Simulation summary

| formula | space group | case | theory | remark | result |
|---|---|---|---|---|---|
| ordered Sn$_{0.25}$Si$_{0.75}$ | Pm | neutral vacancy on the Sn sublattice (site 1 of 3), 24-site supercell | HSE06 | - | DOS near E$_F$ (about ±0.4 eV) 0.128 states/eV per atom |
| Ag$_2$GaS$_3$ | Cc | substitutional Se impurity at the S site (site 3 of 3), on 1 of 24 sublattice sites | PBEsol | - | DOS near E$_F$ (about ±0.4 eV) 0.490 states/eV per atom |
| ordered In$_{1.5}$Al$_{2.5}$N$_3$P | P3m1 | substitutional Ge impurity at the Al site (site 2 of 5), on 1 of 15 sublattice sites | r²SCAN+SOC | - | DOS near E$_F$ (about ±0.4 eV) 0.078 states/eV per atom |
| V$_4$CP$_2$N | P$\bar{3}$m1 | neutral vacancy on the N sublattice, 32-site supercell | r2SCAN | - | DOS near E$_F$ (about ±0.4 eV) 0.508 states/eV per atom |
| Ta$_5$VNi$_2$ | P$\bar{4}$m2 | - | SOGGA | - | DOS near E$_F$ (about ±0.4 eV) 1.073 states/eV per atom; mixing enthalpy with respect to Pm$\bar{3}$n Ta$_3$Ni and Pm$\bar{3}$n V$_3$Ni 23.17 meV atom⁻¹ |
| Sc$_3$AuIn$_2$ | P4/mmm | substitutional Zn impurity at the In site, on 1 of 8 sublattice sites | WC | - | DOS near E$_F$ (about ±0.4 eV) 0.848 states/eV per atom |
| CoNi$_5$S$_8$ | I$\bar{4}$m2 | neutral vacancy on the Ni sublattice (4-fold site), 28-site supercell | PBEsol | - | DOS near E$_F$ (about ±0.4 eV) 0.542 states/eV per atom |
| LaVNiP$_2$ | I$\bar{4}$m2 | neutral vacancy on the La sublattice, 25-site supercell | HSE06 | - | DOS near E$_F$ (about ±0.4 eV) 0.248 states/eV per atom; spin polarization near the Fermi level 66.79 %; cell spin magnetic moment 6.969 μ_B; maximum spin magnetic moment on a single atom 1.605 μ_B |
| GdFe$_2$ | Fd$\bar{3}$m | neutral antisite Fe on the Gd sublattice, 24-site supercell | PBEsol | - | DOS near E$_F$ (about ±0.4 eV) 1.148 states/eV per atom; spin polarization near the Fermi level -29.98 %; cell spin magnetic moment 78.97 μ_B; maximum spin magnetic moment on a single atom 6.750 μ_B |
| Ba$_5$Bi$_2$P | P$\bar{1}$ | - | PBEsol | - | DOS near E$_F$ (about ±0.4 eV) 0.621 states/eV per atom |
| TiHfTaSe$_6$ | P3m1 | neutral vacancy on the Se sublattice (site 4 of 6), 36-site supercell | r²SCAN+D3(BJ) | - | DOS near E$_F$ (about ±0.4 eV) 0.282 states/eV per atom |
| FeRhAs2 | Pmn21 | - | optPBE-vdW | - | DOS near E$_F$ (about ±0.4 eV) 0.529 states/eV per atom |
| Sr$_3$MgO | Pm$\bar{3}$m | - | v2-sregTM | - | DOS near E$_F$ (about ±0.4 eV) 0.717 states/eV per atom |
| LaZnSi | P$\bar{6}$m2 | substitutional Ag impurity at the Zn site, on 1 of 8 sublattice sites | r2SCAN | - | DOS near E$_F$ (about ±0.4 eV) 0.597 states/eV per atom |
| LaYPd$_2$ | P4/mmm | neutral vacancy on the La sublattice, 32-site supercell | HSE06 | - | DOS near E$_F$ (about ±0.4 eV) 0.564 states/eV per atom |
| Y4AgSeS2 | P2/m | neutral Se-on-Ag antisite, 32-atom cell | r2SCAN | - | DOS near E$_F$ (about ±0.4 eV) 0.467 states/eV per atom |
| Sr$_3$HfNb$_2$O$_9$ | P4/mmm | neutral vacancy on the Sr sublattice (site 1 of 2), 30-site supercell | AM05 | - | DOS near E$_F$ (about ±0.4 eV) 0.178 states/eV per atom |
| La$_5$Cu$_2$Bi | I4/mcm | substitutional Y impurity at the La site (12-fold site), on 1 of 20 sublattice sites | r2SCAN | doubtful: the cells may differ in a second way, such as a distortion that only some of them made, so their differences needn't come from the stated change | DOS near E$_F$ (about ±0.4 eV) 1.037 states/eV per atom |
| Sr$_2$Zn$_4$In$_3$Ge | C222 | substitutional Hg impurity at the Zn site (site 2 of 3), on 1 of 12 sublattice sites | HSE06 | - | DOS near E$_F$ (about ±0.4 eV) 0.317 states/eV per atom |
| CoCuIn2 | P4/mmm | neutral In-on-Cu antisite, 32-atom cell | r²SCAN+rVV10 | - | DOS near E$_F$ (about ±0.4 eV) 0.304 states/eV per atom; cell spin magnetic moment 0.000 μ_B; maximum spin magnetic moment on a single atom 1.198 μ_B |
| CaPt$_4$Ag | F$\bar{4}$3m | substitutional In impurity at the Ag site, on 1 of 8 sublattice sites | r2SCAN | doubtful | DOS near E$_F$ (about ±0.4 eV) 0.483 states/eV per atom |
| ScCuSnSe2Te | Cmcm | In substituting for Sn, 1 in 6 | PBEsol | - | DOS near E$_F$ (about ±0.4 eV) 0.184 states/eV per atom |
| MgAg$_3$Ga$_3$ | R$\bar{3}$ | neutral Mg self-interstitial, 28-site supercell | HSE12s | - | DOS near E$_F$ (about ±0.4 eV) 0.212 states/eV per atom |
| YGa$_6$Al | P4/mmm | neutral interstitial C, 64-site supercell | r²SCAN-L | - | DOS near E$_F$ (about ±0.4 eV) 0.392 states/eV per atom |